Formula  Space group  Method  Result
Pd3Sn2S2  I213  r²SCAN  palladium 4d density of states at the Fermi energy per eV per palladium atom 0.26; tin 5s density of states at the Fermi energy per eV per tin atom 0.22; tin 5p density of states at the Fermi energy per eV per tin atom 0.24; sulfur 3p density of states at the Fermi energy per eV per sulfur atom 0.28
La2Pd6BSb  R-3m  r²SCAN  lanthanum 5d density of states at the Fermi energy per eV per lanthanum atom 0.41; lanthanum 4f density of states at the Fermi energy per eV per lanthanum atom 0.037; palladium 4d density of states at the Fermi energy per eV per palladium atom 0.12; boron 2p density of states at the Fermi energy per eV per boron atom 0.25; antimony 5s density of states at the Fermi energy per eV per antimony atom 0.011; antimony 5p density of states at the Fermi energy per eV per antimony atom 0.27
Th7Os3  P63mc  r²SCAN  thorium 6d density of states at the Fermi energy per eV per thorium atom 0.81; thorium 5f density of states at the Fermi energy per eV per thorium atom 0.23; osmium 5d density of states at the Fermi energy per eV per osmium atom 0.29
Pd8SnGe2  Immm  r²SCAN  palladium 4d density of states at the Fermi energy per eV per palladium atom 0.19; tin 5s density of states at the Fermi energy per eV per tin atom 0.065; tin 5p density of states at the Fermi energy per eV per tin atom 0.32; germanium 4s density of states at the Fermi energy per eV per germanium atom 0.051; germanium 4p density of states at the Fermi energy per eV per germanium atom 0.31
LaMg3Ag4  R-3m  r²SCAN  lanthanum 5d density of states at the Fermi energy per eV per lanthanum atom 1.82; lanthanum 4f density of states at the Fermi energy per eV per lanthanum atom 0.11; silver 4d density of states at the Fermi energy per eV per silver atom 0.040
La5PtAg2  Pbam  r²SCAN  lanthanum 5d density of states at the Fermi energy per eV per lanthanum atom 1.28; lanthanum 4f density of states at the Fermi energy per eV per lanthanum atom 0.14; platinum 5d density of states at the Fermi energy per eV per platinum atom 0.18; silver 4d density of states at the Fermi energy per eV per silver atom 0.067
Ca2NiPdSn4  Amm2  r²SCAN  calcium 3d density of states at the Fermi energy per eV per calcium atom 0.26; nickel 3d density of states at the Fermi energy per eV per nickel atom 0.37; palladium 4d density of states at the Fermi energy per eV per palladium atom 0.15; tin 5s density of states at the Fermi energy per eV per tin atom 0.067; tin 5p density of states at the Fermi energy per eV per tin atom 0.28
EuFe4Sb12  Im-3  r²SCAN  europium 5d density of states at the Fermi energy per eV per europium atom 0.23; europium 4f density of states at the Fermi energy per eV per europium atom 0.45; iron 3d density of states at the Fermi energy per eV per iron atom 0.67; antimony 5s density of states at the Fermi energy per eV per antimony atom 0.019; antimony 5p density of states at the Fermi energy per eV per antimony atom 0.15
Ba2PtAuAl4  Amm2  r²SCAN  barium 5d density of states at the Fermi energy per eV per barium atom 0.69; platinum 5d density of states at the Fermi energy per eV per platinum atom 0.20; gold 5d density of states at the Fermi energy per eV per gold atom 0.076; aluminum 3p density of states at the Fermi energy per eV per aluminum atom 0.44
Ti2NbRh2Al5  P4/mbm  r²SCAN  titanium 3d density of states at the Fermi energy per eV per titanium atom 0.59; niobium 4d density of states at the Fermi energy per eV per niobium atom 0.43; rhodium 4d density of states at the Fermi energy per eV per rhodium atom 0.18; aluminum 3p density of states at the Fermi energy per eV per aluminum atom 0.11
ZrNiP2  Pnma  r²SCAN  zirconium 4d density of states at the Fermi energy per eV per zirconium atom 0.62; nickel 3d density of states at the Fermi energy per eV per nickel atom 0.41; phosphorus 3p density of states at the Fermi energy per eV per phosphorus atom 0.25
LaNiGa6  P4/mmm  r²SCAN  lanthanum 5d density of states at the Fermi energy per eV per lanthanum atom 0.29; lanthanum 4f density of states at the Fermi energy per eV per lanthanum atom 0.13; nickel 3d density of states at the Fermi energy per eV per nickel atom 0.23; gallium 4s density of states at the Fermi energy per eV per gallium atom 0.049; gallium 4p density of states at the Fermi energy per eV per gallium atom 0.17